Compound, Space group, System, Theory, Volume [Å³/atom]
trigonal Sn3Ta2Te10, P-3m1, +1% biaxial strain in the (0001) plane, r2SCAN+D3(BJ), 31